{"formula": "freestanding ZrO2 membrane with (001) faces and 6 cation layers, derived from the monoclinic P21/c polymorph", "case": "2×1, bare, 1 Ge for Zr per cell (54 Å²), dopants in the cation layer just beneath the outermost one", "xc": "one-shot HSE06 on r²SCAN+rVV10 orbitals and geometries", "remark": "not checked against measurements", "solution energy E_sol of Ge from rutile-type GeO2, with release of monoclinic ZrO2 [eV per Ge]": 0.300}